[GGA-PBEsol] IrCoNi₂Si₄ (Pm): volume per atom = 12.4 Å³/atom